Compound & Case & Method & Remark & Result \\
\hline
fcc Cu symmetric tilt Σ5 (210)/[001] GB with Pt solute & Γ = 1/0.86 atoms/nm² & RPBE & only its sign in r2SCAN was checked against measurements & change in ideal work of separation per segregant atom, Rice-Wang thermodynamic model, segregant at its most favourable site on either fracture surface (negative if embrittling) 0.15 eV \\
chd adsorbed on Mo(110) precovered with 5.3 Br per nm² & 1.12 nm² cell, chd: 1,3-cyclohexadiene & RPBE//rev-vdW-DF2 & the same calculation in rev-vdW-DF2 missed its lab check on clean surfaces; the layer rearranges into a higher form than its reference, and a lower one may exist & adsorption energy E_ads (negative = bound) 0.69 eV; change in adsorption energy relative to the clean surface (positive = weaker binding) 1.69 eV \\
normal As–As bond in the vicinity of the GaAs(001)/Al₂O₃ interface (GaAs with As termination) & 1.5 Å into the GaAs from interface 2, the lower As-terminated (001) face of GaAs against Al2O3, at a site bonded to 1 Al + 1 As + 2 Ga & TASK & one site in one model; a lower state of another sort isn't counted; a charge may be bound only by the small cell; the same calculation in HSE06 missed its lab check & Fermi level position above the GaAs VBM where the stable charge state changes between 0 and -1 1.29 eV \\
N vacancy plus H close to the interface between Si₃N₄ and a polar face of GaN & 3.9 Å inside GaN from interface 1, Si₃N₄/GaN on the (0001) Ga face & HISS & one site in one model; not checked against measurements & Eb(H) at constant q = +1 (vs. free H atom, Eb > 0 means bound) 1.46 eV; Eb(H) at constant q = 0 (vs. free H atom, Eb > 0 means bound) 2.52 eV; Eb(H) at constant q = -1 (vs. free H atom, Eb > 0 means bound) 1.91 eV; H binding energy Eb (free-atom reference, positive if bound, EF at the GaN CBM) 2.11 eV \\
a-GaZnO (Ga:Zn = 5:1) & O atom (bonded to 3 Ga at 1.83 to 1.93 Å), defect-free, melt-quenched sample 4 & r2SCAN with semicore states & such values missed their lab check; a learned potential made the glass & electric quadrupole coupling constant C_Q of the O-17 nucleus 4.50 MHz \\
amorphous In₂O₃ (a-In₂O₃) & O atom (bonded to 4 In at 2.10 to 2.48 Å), defect-free, melt-quenched sample 5 & LAK on r2SCAN geometries & such values missed their lab check; a learned potential made the glass & electric quadrupole coupling constant C_Q of the O-17 nucleus -2.76 MHz \\
bare Co(0001) surface & ordered monolayer of the phosphonic acid C12H11O3P (R-PO(OH)2 → RPO3H* + ½ H2, R = biphenyl-4-yl), grafting density 4.76 molecules/nm², 2 per simulation cell & rev-vdW-DF2 & this kind of calculation missed its lab check; such changes were mostly too negative & overlayer-induced change in work function ΔW -2.61 eV \\
SiF4 adsorbed on Si-terminated Mo5Si3(110) & - & r2SCAN+rVV10//rev-vdW-DF2 & the same calculation in rev-vdW-DF2 missed its lab check on binding energies & adsorption Gibbs free energy ΔG_ads(T, p) at T = 200 °C and p = 10 Pa, harmonic approximation 0.80 eV; adsorption Gibbs free energy ΔG_ads(T, p) at T = 300 °C and p = 10 Pa, harmonic approximation 1.00 eV; adsorption Gibbs free energy ΔG_ads(T, p) at T = 400 °C and p = 10 Pa, harmonic approximation 1.21 eV \\
oxygen vacancy (V_O) close to the interface of indium-terminated InP(001) with HfO₂ & 1.2 Å into the amorphous HfO2 from interface 1, the upper cation-terminated (001) face of InP against HfO2, at a site bonded to 2 Hf + 1 In, Fermi level at the VBM of InP, against O2 molecules & HISS & one site in one model; a nearby site is lower; a lower state of another sort isn't counted; a lower structure may be missing; not checked against measurements & defect formation energy E_f for q = +2 2.19 eV \\
interstitially incorporated H close to where an amorphous SiO₂ film meets a single layer of MoS₂ & interface 2, 0.4 Å deep in monolayer MoS₂, binds 1 O when in charge state +1 and 1 S when in charge state -1 & TASK & one site in one model; not converged with the cell's size; the same calculation in HSE06 missed its lab check & trap energy above the valence band of 1L MoS₂, 0/-1 transition 1.67 eV \\
decomposition of WOCl₄* to WOCl₃* + Cl* over silicon-terminated tetragonal WSi₂(112) with preadsorbed iodine (5.6 atoms/nm²) & surface cell area 1.24 nm² & rev-vdW-DF2 & this method missed its lab check on clean surfaces' barriers; the layer has a lower arrangement that the search missed; the barrier may be too high, as the path starts above the reactants' lowest state; the saddle has no imaginary mode on a rigid slab; the surface itself rearranges; the layer rearranges into a higher form than its reference, and a lower one may exist; may include a further rebuilding of the surface; any barrier to entering the layer is left out & ETS − E(gas-phase reactant) 0.10 eV \\
Ta in place of one Si atom in the top plane of the Co/Si-terminated CoSi2(110) surface & - & BEEF-vdW on rescaled rev-vdW-DF2 geometries & the same calculation in rev-vdW-DF2 missed its lab check on pure metals & energy to replace one silicon atom with tantalum using the elemental solids as reservoirs 1.06 eV; energy of the impurity at this site relative to the same kind of site 3.8 Å deep (negative means more stable here) 0.52 eV \\